DFT results

hexagonal Ru3B2 (space group P-62m, #189) | r²SCAN | B0: 315 GPa
monoclinic Pt2AsTe3 (space group C2/m, #12) | r²SCAN | B0: 46 GPa
hexagonal Sn2Rh3B (space group P6/mmm, #191) | GGA-PBEsol | B0: 174 GPa
trigonal Al2Pt3Ti2Ge2 (space group P3m1, #156) | r²SCAN | B0: 155 GPa
tetragonal Nb5Ge3 | r²SCAN | B0: 193 GPa
monoclinic CrGa2S4 (space group C2/m, #12) | r²SCAN+rVV10 | B0: 41 GPa
N-melilite (Y2Si3O3N4) | r²SCAN | B0: 171 GPa
TiCuSi (space group I4/mmm) | r²SCAN | B0: 158 GPa
rhombohedral HfZnO3 (space group R-3, #148) | r²SCAN | B0: 173 GPa
W2Be (space group I4/mcm) | r²SCAN | B0: 281 GPa
Ba3In2As4 (space group C2/c) | r²SCAN+rVV10 | B0: 41 GPa
tetragonal Cu4Te2BrCl (space group I-42m, #121) | r²SCAN | B0: 49 GPa
Mg7Al22O40 (space group C2) | r²SCAN | B0: 192 GPa
ZrIn (space group Cmcm) | GGA-PBEsol | B0: 103 GPa
orthorhombic Ta4LiKTe3 (space group Cmcm, #63) | r²SCAN | B0: 39 GPa
cubic ReMn15N16 (space group Im-3m, #229) | r²SCAN | B0: 207 GPa
tetragonal Pt3MgCa4 (space group I4/mcm, #140) | r²SCAN | B0: 64 GPa
orthorhombic Pd2K (space group Cmcm, #63) | r²SCAN | B0: 59 GPa
CsLa4Ta5W3O28 (space group P1) | r²SCAN | B0: 29 GPa
monoclinic SnFe8Se18 (space group P21/c, #14) | r²SCAN+rVV10 | B0: 114 GPa
InSb3O6(PO4)2 (space group R-3m) | r²SCAN+rVV10 | B0: 142 GPa
monoclinic Co5Ba5O13F (space group Cc, #9) | r²SCAN+U | B0: 98 GPa
orthorhombic V3B4 (space group Immm, #71) | r²SCAN | B0: 293 GPa
hexagonal Nb4Na3O8 (space group P-6m2, #187) | r²SCAN | B0: 103 GPa